When an As_P center (site 1 of 3) in Ge3 Na1 P3 in Pmc21 (1 in 12) is calculated with DFT (PBE), the substitution energy is 0.1 eV.
When a Br_S center (next to 3 In) in Ga1 In1 S1 Se1 in P3m1 (1 in 8) is calculated with RPBE+D3 (remark: doubtful: it includes the strain energy of another functional's geometry), the substitution energy is 0.8 eV.
When an Al_Pb center (site 1 of 3) in Pb5 S1 Se4 in C2/m (1 in 15) is calculated with MACE-MPA-0 (machine-learned potential), the substitution energy is 0.2 eV.
When a Ga_Ge center in Ge2 N4 Si1 in I-42d (1 in 8) is calculated with DFT (PBEsol), the substitution energy is 0.7 eV.
We ran DFT (PBE) on a C_N center in N2 Nb1 Zr1 in P-6m2 (1 in 18) and found that its substitution energy is 1.3 eV.
When As substituting for Te in trigonal Te in P3121 (1 in 27) is calculated with r2SCAN+D3(BJ) (remark: doubtful: it includes the strain energy of another functional's geometry), the substitution energy is 0.3 eV.
When a Te_Se center (site 4 of 4) in Ga1 In3 Se4 in P3m1 (1 in 16) is calculated with PBE+D3(BJ), the substitution energy is 0.6 eV.
We ran TPSS on a Ge_N center (next to 3 Sc and 3 Y) in N3 Sc2 Y1 in P-3m1 (1 in 12) (remark: doubtful: it includes the strain energy of another functional's geometry) and found that its substitution energy is 6.2 eV.
When a B_Ge center (site 9 of 15) in Ge15 Sn1 in Cm (1 in 30) is calculated with r2SCAN meta-GGA (remark: doubtful: it includes the strain energy of another functional's geometry), the substitution energy is 0.9 eV.
We ran DFT-LDA on a Si_Ga center (site 1 of 2) in Al1 As3 Ga2 in P3m1 (1 in 8) (remark: doubtful: it includes the strain energy of another functional's geometry) and found that its substitution energy is 1.2 eV.
When a Sb_Se center in Cu1 Rb5 Se3 in P31m (1 in 9) is calculated with PBE+D3(BJ) (remark: doubtful: it includes the strain energy of another functional's geometry), the substitution energy is 2.6 eV.
We ran r2SCAN meta-GGA on Zr substituting for Ti in TiSi in Cmmm (1 in 16) (remark: doubtful: it includes the strain energy of another functional's geometry) and found that its substitution energy is 0.2 eV.
We ran DFT (PBEsol) on Al substituting for Zn (site 2 of 5) in MgZn5O6 in P3m1 (1 in 15) and found that its substitution energy is -2.7 eV.
We ran DFT (PBE) on C substituting for Si (site 1 of 2) in Ge3Si in P3m1 (1 in 8) and found that its substitution energy is 2.4 eV.
We ran DFT (PBE) on an Al_In center in In1 N3 Sc2 in P-3m1 (1 in 6) (remark: doubtful) and found that its substitution energy is -2.3 eV.
When La substituting for Ba in BaH2 in Pnma (1 in 8) is calculated with r2SCAN meta-GGA, the substitution energy is 0.6 eV.